First-principles data

PET-OMat-S (machine-learned potential) gives a neutral Cd-on-Si antisite in CdZnSiO4 (space group I212121) (28-atom cell, from the pure elements) a formation energy of 9.74 eV.

PET-OMat-S (machine-learned potential) predicts that a neutral Nb monovacancy (site 2 of 2) in orthorhombic Nb3Si8W (space group Immm) (36-atom supercell, elemental reference states) has a formation energy of 4.73 eV.

GGA-PBEsol gives a neutral In monovacancy (next to 1 P and 3 Sb) in orthorhombic In4PSb3 (space group Pmm2) (32-atom supercell, elemental reference states) (remark: doubtful) a formation energy of 2.12 eV.

GGA-PBEsol predicts that neutral In on the Ge site in a sheet of GeIn2Te4 (28-atom supercell, elemental reference states) (remark: doubtful: the cell's symmetry or starting geometry may have kept it from a lower structure) has a formation energy of -0.50 eV.

MACE-MPA-0 (machine-learned potential) gives a neutral Si vacancy in NiCuSi (space group F-43m) (24-atom cell, from the pure elements) a formation energy of 2.63 eV.

GGA-PBEsol gives a neutral Al-on-P antisite in wurtzite AlP (space group P63mc) (36-atom cell, Al-rich) (remark: doubtful) a formation energy of 3.13 eV.

GGA-PBE predicts that neutral Ti on the Si site (site 1 of 2) in orthorhombic NbSi4Ti3 (space group Pmmm) (32-atom supercell, elemental reference states) has a formation energy of 0.49 eV.

r²SCAN+SOC gives a neutral Zr-on-Ge antisite in ZrTiGe2Si2 (space group F222) (36-atom cell, from the pure elements) (remark: doubtful: it includes the strain energy of another functional's geometry) a formation energy of 0.66 eV.

r²SCAN predicts that a neutral In monovacancy in chalcopyrite AgInS2 (space group I-42d) (32-atom supercell, elemental reference states) has a formation energy of 4.77 eV.

MACE-MPA-0 (machine-learned potential) predicts that a neutral N monovacancy (next to 4 Ga) in orthorhombic AlGa3N4 (space group Amm2) (32-atom supercell, elemental reference states) has a formation energy of 3.27 eV.

GGA-PBEsol predicts that a neutral Te monovacancy in tetragonal BiCuOTe (space group P4/nmm) (32-atom supercell, elemental reference states) has a formation energy of 2.27 eV.

r²SCAN predicts that a neutral Sn monovacancy in tetragonal Ni2Sc2Sn (space group P4/mbm) (30-atom supercell, elemental reference states) (remark: doubtful: it includes the strain energy of another functional's geometry) has a formation energy of 2.82 eV.